Task: estimate the DFT-PBEsol result for the scandium indium nitride ScIn2N3 (P3m1, no. 156).
Answer: c33 231.3 GPa, c44 38.70 GPa, Hill-averaged Poisson ratio 0.345, longitudinal sound velocity vl (polycrystalline) 5.915 km s⁻¹, polycrystalline transverse sound velocity 2.878 km s⁻¹ and Debye temperature ΘD from the average sound velocity 390.0 K

Q: What does DFT-PBEsol give for CrNiO3 (R-3)?
A: The c33 is 296.4 GPa, the c44 is 82.24 GPa, the largest local spin magnetic moment μ_spin is 1.488 Bohr magnetons, the Hill-averaged Poisson ratio is 0.329, the longitudinal sound velocity vl (polycrystalline) is 7.528 km s⁻¹ and the polycrystalline transverse sound velocity is 3.804 km s⁻¹.

Q: What does DFT-PBEsol give for the gadolinium zirconium oxide Gd3ZrO (P-4m2, no. 115)?
A: The c33 is 118.8 GPa, the c44 is 53.15 GPa, the largest local spin magnetic moment μ_spin is 6.941 Bohr magnetons, the Hill-averaged Poisson ratio is 0.274, the longitudinal sound velocity vl (polycrystalline) is 3.934 km s⁻¹ and the polycrystalline transverse sound velocity is 2.196 km s⁻¹.

Q: What does DFT-PBEsol give for the titanium gallium carbide Ti6GaC (R-3, no. 148)?
A: The c33 is 242.4 GPa, the c44 is 54.99 GPa, the Hill-averaged Poisson ratio is 0.306, the longitudinal sound velocity vl (polycrystalline) is 6.332 km s⁻¹, the polycrystalline transverse sound velocity is 3.347 km s⁻¹ and the Debye temperature ΘD from the average sound velocity is 450.6 K.

Q: What does DFT-PBEsol give for LaAu2Cu2 intermetallic (I4/mmm, no. 139)?
A: The c33 is 140.6 GPa, the c44 is 7.14 GPa, the direction-averaged Drude plasma frequency is 4.873 eV, the Drude ħω_p (ab-plane component) is 4.833 eV, the ωp ∥ c is 4.950 eV and the ρ0λ averaged over transport directions is 14.12 10⁻¹⁶ Ω m².

Q: What does DFT-PBEsol give for Mg3BN3 (P4/mmm, no. 123)?
A: The c33 is 267.3 GPa, the c44 is 20.64 GPa, the Hill-averaged Poisson ratio is 0.313, the longitudinal sound velocity vl (polycrystalline) is 8.175 km s⁻¹, the polycrystalline transverse sound velocity is 4.264 km s⁻¹ and the Debye temperature ΘD from the average sound velocity is 645.0 K.

Task: estimate the DFT-HSE06 result for Ga3BN2P2 (P-4m2, no. 115).
Answer: c33 242.7 GPa, c44 129.0 GPa, Hill-averaged Poisson ratio 0.229, Vickers hardness (empirical model) 15.21 GPa, longitudinal sound velocity vl (polycrystalline) 7.728 km s⁻¹ and polycrystalline transverse sound velocity 4.581 km s⁻¹

Q: What does DFT-r2SCAN give for SrLaZn3In (P3m1)?
A: The c33 is 56.49 GPa, the c44 is 19.33 GPa, the Hill-averaged Poisson ratio is 0.266, the longitudinal sound velocity vl (polycrystalline) is 3.673 km s⁻¹, the polycrystalline transverse sound velocity is 2.073 km s⁻¹ and the Debye temperature ΘD from the average sound velocity is 232.9 K.

Q: What does DFT-HSE06 give for NbNi6Sn intermetallic (P4/mmm, no. 123)?
A: The c33 is 283.7 GPa, the c44 is 96.40 GPa, the Hill-averaged Poisson ratio is 0.308, the longitudinal sound velocity vl (polycrystalline) is 5.769 km s⁻¹, the polycrystalline transverse sound velocity is 3.037 km s⁻¹ and the Debye temperature ΘD from the average sound velocity is 438.8 K.

Task: estimate the DFT-PBEsol result for Mg2AuCu3 intermetallic (R-3m, no. 166).
Answer: c33 190.9 GPa, c44 37.48 GPa, direction-averaged Drude plasma frequency 6.600 eV, Drude ħω_p (ab-plane component) 6.738 eV, ωp ∥ c 6.316 eV and ρ0λ averaged over transport directions 9.213 10⁻¹⁶ Ω m²

Task: estimate the DFT-PBEsol result for Hf3PtZn2 intermetallic (P-3m1, no. 164).
Answer: c33 219.1 GPa, c44 18.49 GPa, direction-averaged Drude plasma frequency 3.476 eV, Drude ħω_p (ab-plane component) 3.458 eV, ωp ∥ c 3.512 eV and ρ0λ averaged over transport directions 12.93 10⁻¹⁶ Ω m²

Task: estimate the rVV10 result for TiHf2Se3Te3 (P3m1, no. 156).
Answer: c33 42.21 GPa, c44 11.86 GPa and Hill-averaged Poisson ratio 0.238

Task: estimate the DFT-HSE06 result for LaPdGa2Al4 (P4/mmm).
Answer: c33 148.7 GPa, c44 63.47 GPa, Hill-averaged Poisson ratio 0.266, longitudinal sound velocity vl (polycrystalline) 5.495 km s⁻¹, polycrystalline transverse sound velocity 3.102 km s⁻¹ and Debye temperature ΘD from the average sound velocity 385.6 K

Task: estimate the DFT-PBEsol result for CsInCl2 (R-3m).
Answer: c33 21.92 GPa, c44 11.56 GPa, Hill-averaged Poisson ratio 0.349, longitudinal sound velocity vl (polycrystalline) 2.713 km s⁻¹, polycrystalline transverse sound velocity 1.307 km s⁻¹ and Debye temperature ΘD from the average sound velocity 132.9 K

Task: estimate the DFT-PBEsol result for Nb2Ru3Co (R-3m).
Answer: c33 458.6 GPa, c44 104.6 GPa, Hill-averaged Poisson ratio 0.327, longitudinal sound velocity vl (polycrystalline) 6.315 km s⁻¹, polycrystalline transverse sound velocity 3.199 km s⁻¹ and Debye temperature ΘD from the average sound velocity 438.5 K

Q: What does DFT-PBEsol give for WNbMoAl (P4mm)?
A: The c33 is 260.1 GPa, the c44 is 86.37 GPa, the direction-averaged Drude plasma frequency is 4.372 eV, the Drude ħω_p (ab-plane component) is 4.299 eV, the ωp ∥ c is 4.516 eV and the ρ0λ averaged over transport directions is 9.410 10⁻¹⁶ Ω m².